Calculated properties

We ran AMSET (r2SCAN's bands fitted to HSE06's, with spin-orbit coupling) on zinc-blende AlSb (temperature: 300, bands: hse06, carriers: electrons, doping: 19) and found that its AMSET thermopower at n = 10¹⁹ cm⁻³ and T = 300 K is -327 μV/K, its peak n-type thermoelectric power factor S²σ at 300 K from AMSET is 52.3 μW/(cm K²), its peak n-type thermoelectric power factor S²σ at 300 K along the most favorable axis, from AMSET is 52.3 μW/(cm K²), its n-type power factor anisotropy at 300 K (AMSET, best-axis peak over worst-axis value at the same doping) is 1.0 and its peak dimensionless figure of merit for electron carriers at 300 K with an assumed phonon thermal conductivity κ<sub>ph</sub> is 0.98. When NaCu<sub>7</sub>Ti<sub>2</sub>Se<sub>8</sub> [F-43m] (temperature: 300, bands: hse06, carriers: electrons, doping: 19) is calculated with AMSET without the carriers' screening of phonons (r2SCAN's bands fitted to HSE06's, with spin-orbit coupling), the AMSET thermopower at n = 10¹⁹ cm⁻³ and T = 300 K is -603 μV/K, the peak n-type thermoelectric power factor S²σ at 300 K from AMSET is 7.5 μW/(cm K²), the peak n-type thermoelectric power factor S²σ at 300 K along the most favorable axis, from AMSET is 7.5 μW/(cm K²), the n-type power factor anisotropy at 300 K (AMSET, best-axis peak over worst-axis value at the same doping) is 1.0 and the peak dimensionless figure of merit for electron carriers at 300 K with an assumed phonon thermal conductivity κ<sub>ph</sub> is 0.21. When In<sub>4</sub>S<sub>3</sub> [Pnnm] (temperature: 300, bands: hse06, carriers: electrons, doping: 19) is calculated with AMSET without the carriers' screening of phonons (r2SCAN's bands fitted to HSE06's, with spin-orbit coupling), the AMSET thermopower at n = 10¹⁹ cm⁻³ and T = 300 K is -143 μV/K, the peak n-type thermoelectric power factor S²σ at 300 K from AMSET is 3.0 μW/(cm K²), the peak n-type thermoelectric power factor S²σ at 300 K along the most favorable axis, from AMSET is 3.3 μW/(cm K²), the n-type power factor anisotropy at 300 K (AMSET, best-axis peak over worst-axis value at the same doping) is 1.2 and the peak dimensionless figure of merit for electron carriers at 300 K with an assumed phonon thermal conductivity κ<sub>ph</sub> is 0.08. When Ba2SiSb2As2 [Fdd2] (temperature: 300, bands: hse06, carriers: electrons, doping: 19) is calculated with AMSET without the carriers' screening of phonons (r2SCAN's bands fitted to HSE06's, with spin-orbit coupling), the AMSET thermopower at n = 10¹⁹ cm⁻³ and T = 300 K is -280 μV/K, the peak n-type thermoelectric power factor S²σ at 300 K from AMSET is 6.2 μW/(cm K²), the peak n-type thermoelectric power factor S²σ at 300 K along the most favorable axis, from AMSET is 10.9 μW/(cm K²), the n-type power factor anisotropy at 300 K (AMSET, best-axis peak over worst-axis value at the same doping) is 1.7 and the peak dimensionless figure of merit for electron carriers at 300 K with an assumed phonon thermal conductivity κ<sub>ph</sub> is 0.15. When LaIr<sub>4</sub>Sn<sub>3</sub>Sb<sub>9</sub> [R3] (temperature: 300, bands: hse06, carriers: electrons, doping: 19) is calculated with AMSET without the carriers' screening of phonons (r2SCAN's bands fitted to HSE06's, with spin-orbit coupling), the AMSET thermopower at n = 10¹⁹ cm⁻³ and T = 300 K is -437 μV/K, the peak n-type thermoelectric power factor S²σ at 300 K from AMSET is 40.9 μW/(cm K²), the peak n-type thermoelectric power factor S²σ at 300 K along the most favorable axis, from AMSET is 41.0 μW/(cm K²), the n-type power factor anisotropy at 300 K (AMSET, best-axis peak over worst-axis value at the same doping) is 1.0 and the peak dimensionless figure of merit for electron carriers at 300 K with an assumed phonon thermal conductivity κ<sub>ph</sub> is 0.73. When alpha-Ga<sub>2</sub>O<sub>3</sub> (temperature: 300, bands: hse06, carriers: electrons, doping: 19) is calculated with AMSET (r2SCAN's bands fitted to HSE06's, with spin-orbit coupling), the AMSET thermopower at n = 10¹⁹ cm⁻³ and T = 300 K is -109 μV/K, the peak n-type thermoelectric power factor S²σ at 300 K from AMSET is 4.2 μW/(cm K²), the peak n-type thermoelectric power factor S²σ at 300 K along the most favorable axis, from AMSET is 4.2 μW/(cm K²), the n-type power factor anisotropy at 300 K (AMSET, best-axis peak over worst-axis value at the same doping) is 1.0 and the peak dimensionless figure of merit for electron carriers at 300 K with an assumed phonon thermal conductivity κ<sub>ph</sub> is 0.12. We ran AMSET (r2SCAN's bands fitted to HSE06's, with spin-orbit coupling) on α-PbO2-type GeO<sub>2</sub> (temperature: 300, bands: hse06, carriers: electrons, doping: 19) and found that its AMSET thermopower at n = 10¹⁹ cm⁻³ and T = 300 K is -109 μV/K, its peak n-type thermoelectric power factor S²σ at 300 K from AMSET is 4.5 μW/(cm K²), its peak n-type thermoelectric power factor S²σ at 300 K along the most favorable axis, from AMSET is 4.7 μW/(cm K²), its n-type power factor anisotropy at 300 K (AMSET, best-axis peak over worst-axis value at the same doping) is 1.1 and its peak dimensionless figure of merit for electron carriers at 300 K with an assumed phonon thermal conductivity κ<sub>ph</sub> is 0.13. We ran AMSET without the carriers' screening of phonons (r2SCAN's bands fitted to HSE06's, with spin-orbit coupling) on Ge<sub>5</sub>Te<sub>3</sub>SeS [R3m] (temperature: 300, bands: hse06, carriers: electrons, doping: 19) and found that its AMSET thermopower at n = 10¹⁹ cm⁻³ and T = 300 K is -236 μV/K, its peak n-type thermoelectric power factor S²σ at 300 K from AMSET is 34.8 μW/(cm K²), its peak n-type thermoelectric power factor S²σ at 300 K along the most favorable axis, from AMSET is 44.4 μW/(cm K²), its n-type power factor anisotropy at 300 K (AMSET, best-axis peak over worst-axis value at the same doping) is 1.5 and its peak dimensionless figure of merit for electron carriers at 300 K with an assumed phonon thermal conductivity κ<sub>ph</sub> is 0.61. We ran AMSET without the carriers' screening of phonons (r2SCAN's bands fitted to HSE06's, with spin-orbit coupling) on LaCo4Sn3Sb9 [P1] and found that its AMSET thermopower at n = 10¹⁹ cm⁻³ and T = 300 K is -332 μV/K, its Fröhlich scattering rate for electrons in the pristine material at 300 K is 19.0 per ps, its fraction of electron scattering due to polar phonons in the pure crystal at 300 K is 92 % and its AMSET n-type conductivity at 300 K for n = 10¹⁹ cm⁻³ is 274 S/cm. We ran AMSET (r2SCAN's bands fitted to HSE06's, with spin-orbit coupling) on CdInGaSnO<sub>6</sub> [R3] (temperature: 300, bands: hse06, carriers: electrons, doping: 19) and found that its AMSET thermopower at n = 10¹⁹ cm⁻³ and T = 300 K is -101 μV/K, its peak n-type thermoelectric power factor S²σ at 300 K from AMSET is 3.5 μW/(cm K²), its peak n-type thermoelectric power factor S²σ at 300 K along the most favorable axis, from AMSET is 3.6 μW/(cm K²), its n-type power factor anisotropy at 300 K (AMSET, best-axis peak over worst-axis value at the same doping) is 1.1 and its peak dimensionless figure of merit for electron carriers at 300 K with an assumed phonon thermal conductivity κ<sub>ph</sub> is 0.09. We ran AMSET without the carriers' screening of phonons (r2SCAN's bands fitted to HSE06's, with spin-orbit coupling) on BaSnGeAs2 [P42mc] (temperature: 300, bands: hse06, carriers: electrons, doping: 19) and found that its AMSET thermopower at n = 10¹⁹ cm⁻³ and T = 300 K is -280 μV/K, its peak n-type thermoelectric power factor S²σ at 300 K from AMSET is 16.4 μW/(cm K²), its peak n-type thermoelectric power factor S²σ at 300 K along the most favorable axis, from AMSET is 22.7 μW/(cm K²), its n-type power factor anisotropy at 300 K (AMSET, best-axis peak over worst-axis value at the same doping) is 5.6 and its peak dimensionless figure of merit for electron carriers at 300 K with an assumed phonon thermal conductivity κ<sub>ph</sub> is 0.34. When MgB<sub>4</sub> [Pnma] (temperature: 300, bands: hse06, carriers: electrons, doping: 19) is calculated with AMSET (r2SCAN's bands fitted to HSE06's, without spin-orbit coupling), the AMSET thermopower at n = 10¹⁹ cm⁻³ and T = 300 K is -351 μV/K, the peak n-type thermoelectric power factor S²σ at 300 K from AMSET is 55.8 μW/(cm K²), the peak n-type thermoelectric power factor S²σ at 300 K along the most favorable axis, from AMSET is 115.4 μW/(cm K²), the n-type power factor anisotropy at 300 K (AMSET, best-axis peak over worst-axis value at the same doping) is 13.5 and the peak dimensionless figure of merit for electron carriers at 300 K with an assumed phonon thermal conductivity κ<sub>ph</sub> is 0.88. When ZnInGaO<sub>4</sub> [Imma] (temperature: 300, bands: hse06, carriers: electrons, doping: 19) is calculated with AMSET (r2SCAN's bands fitted to HSE06's, with spin-orbit coupling), the AMSET thermopower at n = 10¹⁹ cm⁻³ and T = 300 K is -114 μV/K, the peak n-type thermoelectric power factor S²σ at 300 K from AMSET is 3.6 μW/(cm K²), the peak n-type thermoelectric power factor S²σ at 300 K along the most favorable axis, from AMSET is 3.8 μW/(cm K²), the n-type power factor anisotropy at 300 K (AMSET, best-axis peak over worst-axis value at the same doping) is 1.1 and the peak dimensionless figure of merit for electron carriers at 300 K with an assumed phonon thermal conductivity κ<sub>ph</sub> is 0.10. When CdZnGe<sub>2</sub>O<sub>6</sub> [R3] (temperature: 300, bands: hse06, carriers: electrons, doping: 19) is calculated with AMSET (r2SCAN's bands fitted to HSE06's, with spin-orbit coupling), the AMSET thermopower at n = 10¹⁹ cm⁻³ and T = 300 K is -102 μV/K, the peak n-type thermoelectric power factor S²σ at 300 K from AMSET is 3.3 μW/(cm K²), the peak n-type thermoelectric power factor S²σ at 300 K along the most favorable axis, from AMSET is 3.3 μW/(cm K²), the n-type power factor anisotropy at 300 K (AMSET, best-axis peak over worst-axis value at the same doping) is 1.0 and the peak dimensionless figure of merit for electron carriers at 300 K with an assumed phonon thermal conductivity κ<sub>ph</sub> is 0.09. We ran AMSET without the carriers' screening of phonons (r2SCAN's bands fitted to HSE06's, with spin-orbit coupling) on Cu6HfTaTe7I [R3m] (temperature: 300, bands: hse06, carriers: electrons, doping: 19) and found that its AMSET thermopower at n = 10¹⁹ cm⁻³ and T = 300 K is -464 μV/K, its peak n-type thermoelectric power factor S²σ at 300 K from AMSET is 14.5 μW/(cm K²), its peak n-type thermoelectric power factor S²σ at 300 K along the most favorable axis, from AMSET is 15.6 μW/(cm K²), its n-type power factor anisotropy at 300 K (AMSET, best-axis peak over worst-axis value at the same doping) is 1.1 and its peak dimensionless figure of merit for electron carriers at 300 K with an assumed phonon thermal conductivity κ<sub>ph</sub> is 0.37.